Computed values

## alpha-quartz silicon dioxide, H at an interstitial site neighboring an O interstitial, charge 0, spin 1/2, about C1 symmetry, nucleus: O with 2 Si at 1.60 to 1.61 Å, 2.32 Å from the atom with the most spin
PBEsol on HSE06 geometries results
isotropic hyperfine interaction with the oxygen-17 nucleus: -29.8 MHz
¹⁷O anisotropic hfi parameter (A∥ − a)/2: -14.8 MHz
¹⁷O C_Q: -5.13 MHz
net unpaired spin inside the atomic Voronoi polyhedron: 0.087 electrons

## monoclinic hafnia (P21/c), Co at an interstitial site, charge 0, spin 1/2, about C1 symmetry, nucleus: O with 1 Co at 2.01 Å and 3 Hf at 2.12 to 2.16 Å, 2.01 Å from the atom with the most spin
HSE results
isotropic hyperfine interaction with the oxygen-17 nucleus: -15.3 MHz
¹⁷O anisotropic hfi parameter (A∥ − a)/2: -4.47 MHz
¹⁷O C_Q: -1.73 MHz
EFG asymmetry parameter η: 0.67
net unpaired spin inside the atomic Voronoi polyhedron: 0.014 electrons
N_s↑ − N_s↓ in the atom's PAW sphere: 0.002 electrons

## corundum (aluminum oxide), Fe at an interstitial site, charge 0, spin 1, about S6 symmetry, nucleus: O with 4 Al at 1.86 to 1.98 Å, 4.65 Å from the atom with the most spin, mean of 6 alike
DD-PBE0 on HSE06 geometries results
isotropic hyperfine interaction with the oxygen-17 nucleus: -0.79 MHz
¹⁷O anisotropic hfi parameter (A∥ − a)/2: -0.16 MHz
¹⁷O C_Q: 2.36 MHz
net unpaired spin inside the atomic Voronoi polyhedron: 0.001 electrons